Simulation summary

Crystal  Symmetry  Method  Result
C16H15ClN2O6  P-1  r²SCAN+rVV10  electron density-of-states effective mass 5.1 m_0; N_C (300 K) 2.9e+20 cm⁻³; energy of the next conduction band above the lowest one 0.09 eV; effective mass (holes) 7.2 m_0; m*_DOS,h 6.0 m_0; effective density of states in the valence band at 300 K 3.7e+20 cm⁻³
rhombohedral Ca4MnF10  R-3m  r²SCAN+U shifted to the HSE06 gap  long-wavelength index of refraction 1.48; high-frequency dielectric constant ε_∞ 2.20; refractive index at a wavelength of 589 nm 1.49; long-wavelength birefringence 0.000; 589 nm birefringence 0.001; Abbe number V_d 94